First-principles data

- Ba4SnPbO8 in Cmmm: r2SCAN meta-GGA (remark: doubtful: the cell and its end members may not have kept one structure) ΔH_mix relative to Ba2PbO4 (I4/mmm) and Ba2SnO4 (I4/mmm) 0.886 meV per atom